Computed values

When the ligand transfer F* + CCl4 → Cl* + CFCl3, which hands Cl to a top Hf atom (originally bonded to 6 F) on amorphous form of HfF4 (1.39 nm² cell) is calculated with transition-state theory on HSE06-D3(BJ)//r²SCAN+rVV10 (remark: r2SCAN+rVV10 missed its lab check on barriers; one site of one small amorphous model; the saddle may be that of another motion), the log10 of the rate of crossing the barrier in s⁻¹ (from the gas at 1 Torr, per free site, 150 °C) is -2.7, the log10 of the rate of crossing the barrier in s⁻¹ (from the gas at 1 Torr, per free site, 250 °C) is -1.9, the log10 of the rate of crossing the barrier in s⁻¹ (from the gas at 1 Torr, per free site, 350 °C) is -1.3, the log10 of the rate constant of crossing the barrier in s⁻¹ (from the adsorbed state, 150 °C) is 3.6, the log10 of the rate constant of crossing the barrier in s⁻¹ (from the adsorbed state, 250 °C) is 5.2 and the log10 of the rate constant of crossing the barrier in s⁻¹ (from the adsorbed state, 350 °C) is 6.3.

We ran transition-state theory on HSE06-D3(BJ)//r²SCAN+rVV10 on the reaction Si-H* + AlMe3 → Si-AlMe2* + CH4 (ligand exchange on a hydrogen-ended surface) on H-terminated Si(110) (one H per surface Si atom) (1.25 nm² cell) (remark: not checked against measurements) and found that its log10 of the rate of crossing the barrier in s⁻¹ (from the gas at 1 Torr, per free site, 100 °C) is -8.3, its log10 of the rate of crossing the barrier in s⁻¹ (from the gas at 1 Torr, per free site, 200 °C) is -6.5, its log10 of the rate of crossing the barrier in s⁻¹ (from the gas at 1 Torr, per free site, 300 °C) is -5.3, its log10 of the rate of crossing the barrier in s⁻¹ (from the gas at 1 Torr, per free site, 400 °C) is -4.5, its log10 of the rate constant of crossing the barrier in s⁻¹ (from the adsorbed state, 100 °C) is -2.2 and its log10 of the rate constant of crossing the barrier in s⁻¹ (from the adsorbed state, 200 °C) is 1.0.

We ran transition-state theory on r²SCAN+rVV10 on the etch step (*N)2(*NH)SiF + H2O(g) → (*N)2SiF(OH)···*NH2 (H2O adding across the Si-N back bond (to *NH)) on F/NH-terminated a-Si3N4 (4.3 F/nm², 4.3 NH/nm²) (at the Si that starts bonded to F at 1.59, N at 1.69, N at 1.80 and N at 1.84 Å, 1.16 nm² cell) (remark: this method missed its lab check on barriers; its edge-sharing tetrahedra may be unusually reactive; one patch of a glass that a learned potential made; one site of one small amorphous model; the surface is metastable, as it has a lower form) and found that its log10 of the rate of crossing the barrier in s⁻¹ (from the gas at 1 Torr, per free site, 25 °C) is -19.8, its log10 of the rate of crossing the barrier in s⁻¹ (from the gas at 1 Torr, per free site, 250 °C) is -10.6, its log10 of the rate of crossing the barrier in s⁻¹ (from the gas at 1 Torr, per free site, 600 °C) is -5.6, its log10 of the rate constant of crossing the barrier in s⁻¹ (from the adsorbed state, 25 °C) is -19.0, its log10 of the rate constant of crossing the barrier in s⁻¹ (from the adsorbed state, 250 °C) is -5.7 and its log10 of the rate constant of crossing the barrier in s⁻¹ (from the adsorbed state, 600 °C) is 1.4.

When the reaction SiH4(g) + NH2* → NH(SiH3)* + H2(g) (exchange with a surface group; the two bonds swap partners) at a surface Al atom on otherwise clean AlN(10-10) (a neighbouring N bears H, 1.23 nm² cell) is calculated with transition-state theory on ωB97M-V//r²SCAN+rVV10 (remark: not checked against measurements; other bonds change too), the log10 of the rate of crossing the barrier in s⁻¹ (from the gas at 1 Torr, per free site, 1100 °C) is -2.3, the log10 of the rate of crossing the barrier in s⁻¹ (from the gas at 1 Torr, per free site, 1350 °C) is -1.6, the log10 of the rate of crossing the barrier in s⁻¹ (from the gas at 1 Torr, per free site, 1600 °C) is -1.1, the log10 of the rate constant of crossing the barrier in s⁻¹ (from the adsorbed state, 1100 °C) is 7.1 and the log10 of the rate constant of crossing the barrier in s⁻¹ (from the adsorbed state, 1350 °C) is 8.0.

When the etch step CF3I(g) → CF3 (on 1 Ga) + I (on 1 Ga), where the CF3 is held only through its F, with no bond from its C to the surface (CF3I breaking its C-I bond) on clean GaN(10-10) surface (0.99 nm² cell) is calculated with transition-state theory on r²SCAN+rVV10 (remark: not checked against measurements), the log10 of the rate of crossing the barrier in s⁻¹ (from the gas at 1 Torr, per free site, 250 °C) is -0.1, the log10 of the rate of crossing the barrier in s⁻¹ (from the gas at 1 Torr, per free site, 600 °C) is 1.1, the log10 of the rate constant of crossing the barrier in s⁻¹ (from the adsorbed state, 25 °C) is -6.6, the log10 of the rate constant of crossing the barrier in s⁻¹ (from the adsorbed state, 250 °C) is 2.1 and the log10 of the rate constant of crossing the barrier in s⁻¹ (from the adsorbed state, 600 °C) is 6.8.

When the reaction O-Mn(EtCp)* + H2 → O-MnH* + EtCpH (co-reactant's ligand exchange; following O-H* + Mn(EtCp)2 → O-Mn(EtCp)* + EtCpH; the grafted Mn is bonded to one O and one OH of the surface) on low-cristobalite SiO2(101) with 4.9 single silanol groups per square nanometre (1.63 nm² cell) is calculated with transition-state theory on ωB97M-V//r²SCAN+rVV10 (remark: r2SCAN+rVV10 missed its lab check on barriers; the products lie above the transition state), the log10 of the rate of crossing the barrier in s⁻¹ (from the gas at 1 Torr, per free site, 100 °C) is -11.9, the log10 of the rate of crossing the barrier in s⁻¹ (from the gas at 1 Torr, per free site, 200 °C) is -8.6, the log10 of the rate of crossing the barrier in s⁻¹ (from the gas at 1 Torr, per free site, 300 °C) is -6.4 and the log10 of the rate of crossing the barrier in s⁻¹ (from the gas at 1 Torr, per free site, 400 °C) is -4.9.

When the reaction H2O(g) → OH* + H* (dissociative adsorption; OH goes to the In atom and H to the P atom) at two bonded surface atoms (bare In and bare P) on clean (111)A surface of InP with 2×2 reconstruction (1.80 nm² cell) is calculated with transition-state theory on rev-vdW-DF2//r²SCAN+rVV10 (remark: r2SCAN+rVV10 missed its lab check on barriers), the log10 of the rate of crossing the barrier in s⁻¹ (from the gas at 1 Torr, per free site, 400 °C) is -1.5, the log10 of the rate of crossing the barrier in s⁻¹ (from the gas at 1 Torr, per free site, 550 °C) is -0.7, the log10 of the rate of crossing the barrier in s⁻¹ (from the gas at 1 Torr, per free site, 700 °C) is -0.1, the log10 of the rate constant of crossing the barrier in s⁻¹ (from the adsorbed state, 400 °C) is 5.3, the log10 of the rate constant of crossing the barrier in s⁻¹ (from the adsorbed state, 550 °C) is 6.6 and the log10 of the rate constant of crossing the barrier in s⁻¹ (from the adsorbed state, 700 °C) is 7.5.

When the etch step CH2F2(g) → CH2 (on 1 Si) + 2 F (each on 1 Si) (CH2F2 breaking its C-F bond) on bare 4H-SiC(11-20) (1.07 nm² cell) is calculated with transition-state theory on rev-vdW-DF2//r²SCAN+rVV10 (remark: not checked against measurements; a lower path may exist; a spin crossing wasn't calculated; its electronic state is in doubt), the log10 of the rate of crossing the barrier in s⁻¹ (from the gas at 1 Torr, per free site, 25 °C) is 4.5, the log10 of the rate of crossing the barrier in s⁻¹ (from the gas at 1 Torr, per free site, 250 °C) is 3.6, the log10 of the rate of crossing the barrier in s⁻¹ (from the gas at 1 Torr, per free site, 600 °C) is 3.4, the log10 of the rate constant of crossing the barrier in s⁻¹ (from the adsorbed state, 25 °C) is 8.0, the log10 of the rate constant of crossing the barrier in s⁻¹ (from the adsorbed state, 250 °C) is 10.2 and the log10 of the rate constant of crossing the barrier in s⁻¹ (from the adsorbed state, 600 °C) is 11.5.

When the etch step *Zn + *SH + HCl(g) → *Zn-Cl + H2S(g) (HCl turning SH into H2S) on zinc-blende ZnS(110), one H2S per outermost Zn, one in three present as SH + H (1.22 nm² cell) is calculated with transition-state theory on RPBE//r²SCAN+rVV10 (remark: not checked against measurements; the reference surface relaxed to a lower form), the log10 of the rate of crossing the barrier in s⁻¹ (from the gas at 1 Torr, per free site, 25 °C) is -8.3, the log10 of the rate of crossing the barrier in s⁻¹ (from the gas at 1 Torr, per free site, 250 °C) is -3.8 and the log10 of the rate of crossing the barrier in s⁻¹ (from the gas at 1 Torr, per free site, 600 °C) is -1.3.

When the ligand transfer F* + TaCl5 → Cl* + TaFCl4, which hands Cl to a top Al atom (originally bonded to 3 O and 3 F) on fluorinated α-Al2O3 (0001) surface with an F coverage of 15.3 nm⁻² (1.37 nm² cell) is calculated with transition-state theory on rev-vdW-DF2//r²SCAN+rVV10 (remark: r2SCAN+rVV10 missed its lab check on barriers; a lower path may exist; a surface atom is also pulled from its site; the products lie above the transition state), the log10 of the rate of crossing the barrier in s⁻¹ (from the gas at 1 Torr, per free site, 150 °C) is -21.8, the log10 of the rate of crossing the barrier in s⁻¹ (from the gas at 1 Torr, per free site, 250 °C) is -17.4, the log10 of the rate of crossing the barrier in s⁻¹ (from the gas at 1 Torr, per free site, 350 °C) is -14.4, the log10 of the rate constant of crossing the barrier in s⁻¹ (from the adsorbed state, 150 °C) is -12.4, the log10 of the rate constant of crossing the barrier in s⁻¹ (from the adsorbed state, 250 °C) is -7.6 and the log10 of the rate constant of crossing the barrier in s⁻¹ (from the adsorbed state, 350 °C) is -4.3.

We ran transition-state theory on r²SCAN+rVV10 on the reaction Si3H8(g) → SiH(SiH3)2* + H* (dissociative adsorption) at the two atoms of one dimer (bare Ge and bare Ge) on otherwise Cl-terminated Ge(001)-(2×1) (2.56 nm² cell) (remark: this method missed its lab check on barriers) and found that its log10 of the rate of crossing the barrier in s⁻¹ (from the gas at 1 Torr, per free site, 300 °C) is 2.9, its log10 of the rate of crossing the barrier in s⁻¹ (from the gas at 1 Torr, per free site, 400 °C) is 2.6, its log10 of the rate of crossing the barrier in s⁻¹ (from the gas at 1 Torr, per free site, 500 °C) is 2.4, its log10 of the rate constant of crossing the barrier in s⁻¹ (from the adsorbed state, 300 °C) is 8.0, its log10 of the rate constant of crossing the barrier in s⁻¹ (from the adsorbed state, 400 °C) is 8.7 and its log10 of the rate constant of crossing the barrier in s⁻¹ (from the adsorbed state, 500 °C) is 9.2.

When the etch step *Ga + *AsH2 + HCl(g) → *Ga-Cl + AsH3(g) (HCl turning AsH2 into AsH3, with its Cl going to Ga; once the site has reacted with 2 HCl) on clean In0.5Ga0.5As(110) surface (1.46 nm² cell) is calculated with transition-state theory on rev-vdW-DF2//r²SCAN+rVV10 (remark: not checked against measurements; a barrierless path may exist; a lower path may exist; the alloy is an ordered stand-in), the log10 of the rate of crossing the barrier in s⁻¹ (from the gas at 1 Torr, per free site, 25 °C) is 2.6, the log10 of the rate of crossing the barrier in s⁻¹ (from the gas at 1 Torr, per free site, 250 °C) is 2.8, the log10 of the rate of crossing the barrier in s⁻¹ (from the gas at 1 Torr, per free site, 600 °C) is 3.1, the log10 of the rate constant of crossing the barrier in s⁻¹ (from the adsorbed state, 25 °C) is 3.8, the log10 of the rate constant of crossing the barrier in s⁻¹ (from the adsorbed state, 250 °C) is 7.9 and the log10 of the rate constant of crossing the barrier in s⁻¹ (from the adsorbed state, 600 °C) is 10.0.

We ran transition-state theory on RPBE//r²SCAN+rVV10 on the reaction GaCl3(g) → GaCl2* + Cl* (dissociative adsorption) at the two atoms of one dimer (bare As and bare As) on clean AlAs(001)-c(4×4)β (the dimer is the middle one of its block, 1.28 nm² cell) (remark: r2SCAN+rVV10 missed its lab check on barriers) and found that its log10 of the rate of crossing the barrier in s⁻¹ (from the gas at 1 Torr, per free site, 400 °C) is -10.4, its log10 of the rate of crossing the barrier in s⁻¹ (from the gas at 1 Torr, per free site, 550 °C) is -8.1 and its log10 of the rate of crossing the barrier in s⁻¹ (from the gas at 1 Torr, per free site, 700 °C) is -6.5.

We ran transition-state theory on r²SCAN+rVV10 on the reaction GaCl3(g) → GaCl2* + Cl* (dissociative adsorption; GaCl2 goes to the Ga atom and Cl to the As atom) at two top atoms that face each other across a trough (bare Ga and bare As) on clean GaAs(110) surface (1.35 nm² cell) (remark: this method missed its lab check on barriers; a higher saddle may lie on the way) and found that its log10 of the rate of crossing the barrier in s⁻¹ (from the gas at 1 Torr, per free site, 700 °C) is 0.3, its log10 of the rate constant of crossing the barrier in s⁻¹ (from the adsorbed state, 400 °C) is -4.8, its log10 of the rate constant of crossing the barrier in s⁻¹ (from the adsorbed state, 550 °C) is -1.5 and its log10 of the rate constant of crossing the barrier in s⁻¹ (from the adsorbed state, 700 °C) is 0.9.

When the etch step CHF3(g) → CHF2 (on 1 As) + F (on 1 In) (CHF3 breaking its C-F bond) on clean InAs(110) surface (1.57 nm² cell) is calculated with transition-state theory on rev-vdW-DF2//r²SCAN+rVV10 (remark: not checked against measurements), the log10 of the rate of crossing the barrier in s⁻¹ (from the gas at 1 Torr, per free site, 25 °C) is -15.5, the log10 of the rate of crossing the barrier in s⁻¹ (from the gas at 1 Torr, per free site, 250 °C) is -8.1, the log10 of the rate of crossing the barrier in s⁻¹ (from the gas at 1 Torr, per free site, 600 °C) is -3.9, the log10 of the rate constant of crossing the barrier in s⁻¹ (from the adsorbed state, 25 °C) is -8.6 and the log10 of the rate constant of crossing the barrier in s⁻¹ (from the adsorbed state, 250 °C) is 0.1.

When the reaction O-Zr(C5H5)(NMe2)2* + H2O → O-Zr(C5H5)(NMe2)(OH)* + HNMe2 (co-reactant's ligand exchange; following O-H* + ZrCp(NMe2)3 → O-Zr(C5H5)(NMe2)2* + HNMe2; the grafted Zr is bonded to two O and one OH of the surface) on hydroxylated m-HfO2(001) slab carrying 7.6 bridging OH groups per square nanometre (1.06 nm² cell) is calculated with transition-state theory on HSE06-D3(BJ)//r²SCAN+rVV10 (remark: r2SCAN+rVV10 missed its lab check on barriers; a higher saddle may lie on the way; the barrier may be largely the molecule's release from another site), the log10 of the rate of crossing the barrier in s⁻¹ (from the gas at 1 Torr, per free site, 100 °C) is 1.8, the log10 of the rate of crossing the barrier in s⁻¹ (from the gas at 1 Torr, per free site, 200 °C) is 1.9, the log10 of the rate of crossing the barrier in s⁻¹ (from the gas at 1 Torr, per free site, 300 °C) is 1.9, the log10 of the rate of crossing the barrier in s⁻¹ (from the gas at 1 Torr, per free site, 400 °C) is 2.0, the log10 of the rate constant of crossing the barrier in s⁻¹ (from the adsorbed state, 100 °C) is 2.2 and the log10 of the rate constant of crossing the barrier in s⁻¹ (from the adsorbed state, 200 °C) is 4.5.

We ran transition-state theory on rev-vdW-DF2//r²SCAN+rVV10 on the ligand transfer Cl* + SiI(CH3)3 → I* + SiCl(CH3)3, which hands I to a top Cu atom (originally bonded to 3 Cl) on (110) CuCl (1.60 nm² cell) (remark: r2SCAN+rVV10 missed its lab check on barriers; the whole slab distorted, so it may not be the real surface) and found that its log10 of the rate of crossing the barrier in s⁻¹ (from the gas at 1 Torr, per free site, 150 °C) is -5.3, its log10 of the rate of crossing the barrier in s⁻¹ (from the gas at 1 Torr, per free site, 250 °C) is -4.2, its log10 of the rate of crossing the barrier in s⁻¹ (from the gas at 1 Torr, per free site, 350 °C) is -3.5, its log10 of the rate constant of crossing the barrier in s⁻¹ (from the adsorbed state, 150 °C) is 0.0, its log10 of the rate constant of crossing the barrier in s⁻¹ (from the adsorbed state, 250 °C) is 2.3 and its log10 of the rate constant of crossing the barrier in s⁻¹ (from the adsorbed state, 350 °C) is 3.9.

We ran transition-state theory on HSE06-D3(BJ)//r²SCAN+rVV10 on the reaction PH3(g) + CH3* → PH2* + CH4(g) (exchange with a surface group; the molecule's H atom bonds to the surface group's C atom, and the rest of the molecule stays on the surface) at a surface In atom on otherwise clean InSb(110) surface (a neighbouring Sb bears H, 1.80 nm² cell) (remark: not checked against measurements) and found that its log10 of the rate of crossing the barrier in s⁻¹ (from the gas at 1 Torr, per free site, 300 °C) is -1.5, its log10 of the rate of crossing the barrier in s⁻¹ (from the gas at 1 Torr, per free site, 400 °C) is -1.1, its log10 of the rate of crossing the barrier in s⁻¹ (from the gas at 1 Torr, per free site, 500 °C) is -0.7, its log10 of the rate constant of crossing the barrier in s⁻¹ (from the adsorbed state, 300 °C) is 1.7, its log10 of the rate constant of crossing the barrier in s⁻¹ (from the adsorbed state, 400 °C) is 3.1 and its log10 of the rate constant of crossing the barrier in s⁻¹ (from the adsorbed state, 500 °C) is 4.2.

When the reaction GeH3SiH3(g) + H* → GeH3* + SiH4(g) (exchange with a surface group; the two bonds swap partners) at a surface Sn atom next to Ge on Ge(001)-2x1:H (2.56 nm² cell) is calculated with transition-state theory on ωB97M-V//r²SCAN+rVV10 (remark: not checked against measurements), the log10 of the rate of crossing the barrier in s⁻¹ (from the gas at 1 Torr, per free site, 300 °C) is -12.9, the log10 of the rate of crossing the barrier in s⁻¹ (from the gas at 1 Torr, per free site, 400 °C) is -10.7, the log10 of the rate of crossing the barrier in s⁻¹ (from the gas at 1 Torr, per free site, 500 °C) is -9.0, the log10 of the rate constant of crossing the barrier in s⁻¹ (from the adsorbed state, 300 °C) is -5.5, the log10 of the rate constant of crossing the barrier in s⁻¹ (from the adsorbed state, 400 °C) is -2.8 and the log10 of the rate constant of crossing the barrier in s⁻¹ (from the adsorbed state, 500 °C) is -0.7.

When the reaction OH* + NH3 → NH2* + H2O (surface group's replacement) on bixbyite-structure In2O3(111) surface hydroxylated with 3.4 bridge-bonded OH per nm² (1.78 nm² cell) is calculated with transition-state theory on rev-vdW-DF2//r²SCAN+rVV10 (remark: not checked against measurements; the barrier may be largely the molecule's release from another site; the products lie above the transition state), the log10 of the rate of crossing the barrier in s⁻¹ (from the gas at 1 Torr, per free site, 200 °C) is 1.2, the log10 of the rate of crossing the barrier in s⁻¹ (from the gas at 1 Torr, per free site, 300 °C) is 1.3, the log10 of the rate of crossing the barrier in s⁻¹ (from the gas at 1 Torr, per free site, 400 °C) is 1.4, the log10 of the rate constant of crossing the barrier in s⁻¹ (from the adsorbed state, 100 °C) is -0.2, the log10 of the rate constant of crossing the barrier in s⁻¹ (from the adsorbed state, 200 °C) is 2.6 and the log10 of the rate constant of crossing the barrier in s⁻¹ (from the adsorbed state, 300 °C) is 4.3.

We ran transition-state theory on rev-vdW-DF2//r²SCAN+rVV10 on the ligand transfer F* + In(CH3)3 → CH3* + InF(CH3)2, which hands CH3 to a top Zr atom (originally bonded to 5 F and 3 O) on fluorinated m-ZrO2(-111) with 18.0 F/nm² (1.33 nm² cell) (remark: r2SCAN+rVV10 missed its lab check on barriers; a lower path may exist; the products lie above the transition state; the starting site has a lower form; the surface is metastable, as it has a lower form) and found that its log10 of the rate of crossing the barrier in s⁻¹ (from the gas at 1 Torr, per free site, 150 °C) is -1.8, its log10 of the rate of crossing the barrier in s⁻¹ (from the gas at 1 Torr, per free site, 250 °C) is -1.6, its log10 of the rate of crossing the barrier in s⁻¹ (from the gas at 1 Torr, per free site, 350 °C) is -1.5, its log10 of the rate constant of crossing the barrier in s⁻¹ (from the adsorbed state, 150 °C) is 5.7, its log10 of the rate constant of crossing the barrier in s⁻¹ (from the adsorbed state, 250 °C) is 6.7 and its log10 of the rate constant of crossing the barrier in s⁻¹ (from the adsorbed state, 350 °C) is 7.4.

When the reaction H2O → OH* + H* (dissociative adsorption) on bare Cu(111) (0.88 nm² cell) is calculated with transition-state theory on rev-vdW-DF2//r²SCAN+rVV10 (remark: r2SCAN+rVV10 missed its lab check on barriers), the log10 of the rate of crossing the barrier in s⁻¹ (from the gas at 1 Torr, per free site, 100 °C) is -7.8, the log10 of the rate of crossing the barrier in s⁻¹ (from the gas at 1 Torr, per free site, 200 °C) is -5.5, the log10 of the rate of crossing the barrier in s⁻¹ (from the gas at 1 Torr, per free site, 300 °C) is -3.9, the log10 of the rate of crossing the barrier in s⁻¹ (from the gas at 1 Torr, per free site, 400 °C) is -2.8, the log10 of the rate constant of crossing the barrier in s⁻¹ (from the adsorbed state, 100 °C) is -1.5 and the log10 of the rate constant of crossing the barrier in s⁻¹ (from the adsorbed state, 200 °C) is 1.4.

We ran transition-state theory on RPBE//r²SCAN+rVV10 on the etch step CCl4(g) → CCl3 (on 2 Ti) + Cl (on 1 Ti), where the CCl3 is held only through its Cl, with no bond from its C to the surface (CCl4 breaking its C-Cl bond) on clean TiC(100) (1.21 nm² cell) (remark: not checked against measurements) and found that its log10 of the rate of crossing the barrier in s⁻¹ (from the gas at 1 Torr, per free site, 250 °C) is -5.1 and its log10 of the rate of crossing the barrier in s⁻¹ (from the gas at 1 Torr, per free site, 600 °C) is -1.9.

We ran transition-state theory on rev-vdW-DF2//r²SCAN+rVV10 on the ligand transfer F* + SiI4 → I* + SiFI3, which hands I to a top Zn atom (originally bonded to 4 F and 1 O) on fluorinated (10-10)-oriented wurtzite ZnO, fluorine areal density 11.9×10¹⁴ cm⁻² (1.34 nm² cell) (remark: r2SCAN+rVV10 missed its lab check on barriers; the surface is metastable, as it has a lower form) and found that its log10 of the rate of crossing the barrier in s⁻¹ (from the gas at 1 Torr, per free site, 150 °C) is 1.3, its log10 of the rate of crossing the barrier in s⁻¹ (from the gas at 1 Torr, per free site, 250 °C) is 1.0, its log10 of the rate of crossing the barrier in s⁻¹ (from the gas at 1 Torr, per free site, 350 °C) is 0.8, its log10 of the rate constant of crossing the barrier in s⁻¹ (from the adsorbed state, 150 °C) is 8.7, its log10 of the rate constant of crossing the barrier in s⁻¹ (from the adsorbed state, 250 °C) is 9.4 and its log10 of the rate constant of crossing the barrier in s⁻¹ (from the adsorbed state, 350 °C) is 9.9.